Simulation summary

Task: estimate the DFT-PBE result for the (110) facet of B2 MgPd (6.8 Å film).
Answer: mean distance to the nearest neighbour 2.709 Å, distance between the film's outermost nuclei 4.641 Å and shortest distance between two atoms 2.655 Å

Q: What does DFT-PBE give for the (100) facet of Zr3Ti2N5 (C2/m, #12) (7.1 Å film)?
A: The mean distance to the nearest neighbour is 2.084 Å, the distance between the film's outermost nuclei is 6.298 Å and the shortest distance between two atoms is 1.939 Å.